DFT results

* CaNi2Si2 [I4/mmm], (100) surface, 8.0 Å film: DFT (LDA) surface energy γ 1.69 J/m2
* monoclinic MoHfN2O2 [No. 12], (110) facet, 11.2 Å thin film: LAK (remark: doubtful: it includes the strain energy of another functional's geometry) surface energy γ 0.54 J/m2
* karrooite (MgTi2O5) [Cmcm], (001) surface, 5.0 Å film: DFT (r2SCAN) surface energy γ 1.48 J/m2
* rutile HfO2 [P42/mnm], (001) surface, 6.4 Å film: WC (remark: doubtful: it includes the strain energy of another functional's geometry) surface energy γ 1.72 J/m2
* tetragonal BiCuOTe [No. 129], (100) facet, 6.0 Å thin film: r2SCAN+rVV10 (remark: doubtful: it includes the strain energy of another functional's geometry) surface energy γ 0.64 J/m2
* TaTe4 [P4/mcc], (110) surface, 18.4 Å film: PET-OMAD-S (machine-learned potential) surface energy γ 0.23 J/m2
* TiIrO4 [Cmmm], (010) surface, 9.7 Å film: DFT-PBEsol surface energy γ 1.02 J/m2
* monoclinic lithium scandium telluride (LiScTe4) [No. 14], (001) facet, 13.9 Å thin film: PET-OMAD-S (machine-learned potential) surface energy γ 0.30 J/m2
* rhombohedral SnPbSSe [No. 160], (11-20) facet, 8.5 Å thin film: DFT-PBEsol surface energy γ 0.34 J/m2
* tetragonal zirconium titanium cobalt silicide (ZrTiCoSi2) [No. 119], (100) facet, 7.6 Å thin film: PET-OMat-S (machine-learned potential) surface energy γ 1.86 J/m2
* TaWN2 [Imm2], (100) surface, 4.3 Å film: optB88-vdW (remark: doubtful: it includes the strain energy of another functional's geometry) surface energy γ 2.92 J/m2
* trigonal MoTaCN [No. 156], (11-20) facet, 7.3 Å thin film: PET-OMat-S (machine-learned potential) surface energy γ 2.19 J/m2
* B20 PtAl [P213], (001) surface, 7.3 Å film: PET-OMat-S (machine-learned potential) surface energy γ 1.37 J/m2
* C49 TiSi2, (001) facet, 7.1 Å thin film: PET-MAD-S 1.6 (machine-learned potential) surface energy γ 1.86 J/m2
* MnP-type NiGe, (010) facet, 5.1 Å thin film: PET-OMat-S (machine-learned potential) surface energy γ 1.33 J/m2
* trigonal Si2CGe [No. 156], (11-20) facet, 3.5 Å thin film: rev-vdW-DF2 (remark: doubtful: it includes the strain energy of another functional's geometry) surface energy γ 0.90 J/m2